Simulation summary

Crystal, Case, Theory, Remark, ¹¹⁵In NQCC (C_Q) [MHz]
amorphous phase of InGaZnO₄ (270 K/ps quench), "In atom (bonded to 6 O; 3.33 Å from the defect) at an O vacancy holding one H (charge +1; as H on metal; the missing O was bonded to 1 In and 3 Zn; nearest metals Zn at 1.9 Å, Zn at 2.3 Å, In at 2.6 Å, Zn at 2.9 Å and Ga at 3.2 Å)", HSE06 on r²SCAN geometries, "such values missed their lab check, which had only other elements; a learned potential made the glass; includes a lasting rearrangement of the glass", 290